DFT results

At the PBE0 level, trigonal In2PAs (P3m1) shows a theoretical energy gap of 1.23 eV. At the GGA-PBEsol level, orthorhombic V2Si3Ge (Amm2) shows a theoretical density of 5.491 g/cm^3, a mean NN distance of 2.562 angstrom, a unit-cell parameter a of 4.458 angstrom, a cell length b of 4.460 angstrom, a length of lattice vector c of 7.871 angstrom and an average distance from the V site to its 10 nearest neighbors of 2.589 angstrom. According to LDA, trigonal Ga5Al3P3As5 (P3m1) has a hole effective mass (harmonic mean over directions) of 0.203 m₀. At the rigid-ion Morse (force field) level, monoclinic TiSi2O6 (C2) (+1.5% (001) biaxial strain, out-of-plane dimension fixed) (remark: without LO-TO splitting) shows a highest-frequency Γ mode without LO–TO splitting of 1032 cm^-1.